Compound  Space group  Case  Functional  Remark  Substitution energy [eV]
VZn3Ga3  R-3m  Ni-for-Zn substitution (Ni_Zn), site fraction 1/12  AM05  doubtful: it includes the strain energy of another functional's geometry  -0.3
A15 Nb3Ir  -  Rh-for-Nb substitution (Rh_Nb), site fraction 1/24  SevenNet-0 (machine-learned potential)  -  -0.2
ordered Zr0.5Ti0.5Se2  P2/m  Ge-for-Se substitution (Ge_Se) (next to 2 Ti and 1 Zr), site fraction 1/16  rVV10  -  2.7
Zr5GeSb3  P63/mcm  Al-for-Ge substitution (Al_Ge), site fraction 1/4  HSE06  -  0.7
Ti2SbS  R3m  As-for-Sb substitution (As_Sb), site fraction 1/16  LDA  doubtful: it includes the strain energy of another functional's geometry  -0.5
L12 NbRu3  Pm-3m  In substituting for Nb, 1 in 8  r2SCAN  doubtful  2.0
Sr2Pd4Ge3Si  P-4m2  Cu-for-Pd substitution (Cu_Pd) (site 3 of 3), site fraction 1/16  HSE06  doubtful: it includes the strain energy of another functional's geometry  1.1
NaBa3Ru2O9  P-3m1  Cs-for-Ba substitution (Cs_Ba) (site 1 of 2), site fraction 1/6  r2SCAN+SOC  doubtful: it includes the strain energy of another functional's geometry  4.6
chalcopyrite ZnGeAs2  I-42d  Cl-for-As substitution (Cl_As), site fraction 1/16  r2SCAN  -  0.8
hcp Ru  -  substitutional Zn impurity (Zn_Ru), site fraction 1/36  optPBE-vdW  doubtful: it includes the strain energy of another functional's geometry  0.5
ScTe  P63/mmc  N-for-Te substitution (N_Te) (site 2 of 2), site fraction 1/16  PET-OMAD-S (machine-learned potential)  -  0.8
alpha-Pt2Si  -  Ag-for-Pt substitution (Ag_Pt), site fraction 1/16  r2SCAN  -  1.8
Ga2Al3P5  I-4m2  S substituting for P (site 1 of 3), 1 in 25  PBEsol+D3(BJ)  doubtful: it includes the strain energy of another functional's geometry  -0.2
Ni5GeS2  I4/mmm  Br-for-S substitution (Br_S), site fraction 1/8  rVV10  -  0.6
Sr3SbBr3  Pm-3m  Bi-for-Sb substitution (Bi_Sb), site fraction 1/4  PBEsol  -  0.4
BaZrAs2O8  C2/m  Sn substituting for As, 1 in 8  MACE-MPA-0+D3(BJ) (machine-learned potential)  -  1.3